RPBE run on a single Cu adatom on two layers of pseudomorphic Cu on Ru(0001) (remark: not checked against measurements; the added element's arrangement is assumed) finished: adatom migration barrier for hopping in the most favorable direction = 0.054 eV, exchange diffusion barrier with a surface atom = 0.808 eV
PBEsol run on single Co adatom on Mn-substituted Cu(100) (Mn in 1/4 of the top layer) (remark: not checked against measurements; a lower route may have been missed; the added element's arrangement is assumed) finished: adatom migration barrier for hopping in the most favorable direction = 0.840 eV, exchange diffusion barrier with a surface atom = 0.869 eV
PBEsol run on zirconium adatom on molybdenum (110) (remark: the same calculation in r2SCAN+rVV10 missed its lab check on barriers) finished: adatom migration barrier for hopping in the most favorable direction = 0.287 eV